DFT results

* NaLi3B4C4 in P-6m2: PET-OMAD-S (machine-learned potential) shear modulus (Hill average) 110.2 GPa, Young's modulus (Hill average) 260.9 GPa, elastic constant C11 512.4 GPa, elastic constant C12 120.9 GPa, elastic constant C13 -10.83 GPa, elastic constant C33 199.3 GPa
* indium monotelluride in C2/m: vdW-DF2 shear modulus (Hill average) 8.15 GPa, Young's modulus (Hill average) 20.98 GPa, Poisson's ratio (Hill average) 0.288
* La4HfTi2O12 in R-3: MACE-MPA-0 (machine-learned potential) shear modulus (Hill average) 59.05 GPa, Young's modulus (Hill average) 157.2 GPa, elastic constant C11 277.6 GPa, elastic constant C12 125.2 GPa, elastic constant C13 100.9 GPa, elastic constant C33 207.7 GPa
* Hf4InC2Sb in P-6m2: PET-OMat-S (machine-learned potential) shear modulus (Hill average) 74.26 GPa, Young's modulus (Hill average) 187.6 GPa, elastic constant C11 227.8 GPa, elastic constant C12 76.56 GPa, elastic constant C13 89.12 GPa, elastic constant C33 221.7 GPa
* Ti2FePtSb2 in I-42d: MACE-MPA-0 (machine-learned potential) shear modulus (Hill average) 49.27 GPa, Young's modulus (Hill average) 134.0 GPa, elastic constant C11 239.7 GPa, elastic constant C12 121.3 GPa, elastic constant C13 115.4 GPa, elastic constant C33 253.3 GPa
* MgRuIrSn in F-43m: PET-OMat-S (machine-learned potential) shear modulus (Hill average) 88.89 GPa, Young's modulus (Hill average) 227.2 GPa, elastic constant C11 269.7 GPa, elastic constant C12 121.4 GPa, elastic constant C44 100.3 GPa, Poisson's ratio (Hill average) 0.278
* AgZn2GaTe4 in Pm: GGA-PBEsol shear modulus (Hill average) 17.56 GPa, Young's modulus (Hill average) 46.89 GPa, highest zone-centre vibration of the computed cell 214.3 cm⁻¹, Poisson's ratio (Hill average) 0.335, longitudinal speed of sound in a polycrystal 3.480 km/s, transverse speed of sound in a polycrystal 1.734 km/s
* SnPt3S4Se4 in P-3m1: rVV10 shear modulus (Hill average) 27.65 GPa, Young's modulus (Hill average) 69.78 GPa, elastic constant C11 155.8 GPa, elastic constant C12 47.52 GPa
* Pd3Ag8 in C2/m: PET-OMat-S (machine-learned potential) shear modulus (Hill average) 33.32 GPa, Young's modulus (Hill average) 90.47 GPa, Poisson's ratio (Hill average) 0.358, longitudinal speed of sound in a polycrystal 3.784 km/s, transverse speed of sound in a polycrystal 1.782 km/s, elastic Debye temperature 232.2 K
* NbVNi6 in P-6m2: SevenNet-l3i5 (machine-learned potential) shear modulus (Hill average) 52.61 GPa, Young's modulus (Hill average) 146.2 GPa, highest zone-centre vibration of the computed cell 286.9 cm⁻¹, energy of mixing from VNi3 and NbNi3 in the P63/mmc structure 12.96 meV/atom, Poisson's ratio (Hill average) 0.390, longitudinal speed of sound in a polycrystal 5.746 km/s
* VWMoPd in I4mm: GGA-PBEsol shear modulus (Hill average) 93.42 GPa, Young's modulus (Hill average) 249.2 GPa, energy of mixing from V2MoPd and W2MoPd in the P4/nmm structure 7.479 meV/atom, Poisson's ratio (Hill average) 0.334, longitudinal speed of sound in a polycrystal 5.505 km/s, transverse speed of sound in a polycrystal 2.749 km/s
* In3GaAsPSb2 in Amm2: GAM shear modulus (Hill average) 24.03 GPa, Young's modulus (Hill average) 59.64 GPa, highest zone-centre vibration of the computed cell 251.7 cm⁻¹, energy of mixing from In3GaAs2Sb2 and In3GaP2Sb2 in the Amm2 structure 17.03 meV/atom, Poisson's ratio (Hill average) 0.241, Vickers hardness (empirical estimate) 3.629 GPa